Q: What does transition-state theory on rev-vdW-DF2//r2SCAN+rVV10 give for the reaction Ru(CO)3(tmm·H)* + H2 → Ru(CO)2(tmm·H)(H2)* + CO on methylated amorphous SiO2 (a model of SiOCH), with 2.8 Si-CH3 and 1.4 OH per nm², carrying the product of O-H* + Ru(tmm)(CO)3 → O-Ru(CO)3(tmm·H)* (1.45 nm² cell, gas at 10 Pa) (remark: not checked against measurements; a lower path may exist; one patch of a glass that a learned potential made; the precursor's own reaction is doubtful; the slab may have a lower form; with estimated vibrations)?
A: The common logarithm of the net per-site reaction rate in s⁻¹ at 150 °C, competition from other reactions ignored is -17.1, the common logarithm of the net per-site reaction rate in s⁻¹ at 250 °C, competition from other reactions ignored is -13.3, the common logarithm of the net per-site reaction rate in s⁻¹ at 350 °C, competition from other reactions ignored is -10.7 and the common logarithm of the net per-site reaction rate in s⁻¹ at 450 °C, competition from other reactions ignored is -8.8.